DFT results

monoclinic HfO2 [P21/c], N on O's site next to Nb on Hf's site, charge -1, spin 1/2, on the O site with 4 Hf at a mean 2.20 Å, about C1 symmetry, nucleus: Hf with 7 O at 2.05 to 2.25 Å, 3.44 Å from the atom with the most spin
functional: HSE
remark: hardly checked against measurements for such a metal; the isotropic part lacks core polarization
hafnium-177 hyperfine interaction tensor eigenvalue closest to zero: 13.1 MHz
intermediate-magnitude principal value of the ¹⁷⁷Hf hyperfine tensor: 13.9 MHz
¹⁷⁷Hf principal hyperfine coupling constant (largest in magnitude): 14.1 MHz